compound, case, method, remark, "mean cation Bader charge in cation layer 1 (counted from the surface, mean of both faces) [e]", "mean cation Bader charge in cation layer 2 (counted from the surface, mean of both faces) [e]", "mean cation Bader charge in cation layer 3 (counted from the surface, mean of both faces) [e]"
substrate-free film of 6 cation layers cut parallel to (001) from crystalline TiO2 of the α-PbO2 structure type (Pbcn), "hkl for a 4.5 × 5.5 × 4.9 Å cell, 2×1 in-plane cell, +3 H2O per face per 50 Å²", r²SCAN+rVV10, not checked against measurements, 2.34, 2.34, 2.35
unsupported 5-cation-layer slab model of the (111) surface of cubic fluorite CeO2 (Fm-3m), HF uptake: 5 per 51 Å² per face, r²SCAN+rVV10, not checked against measurements, 2.45, 2.39, 2.39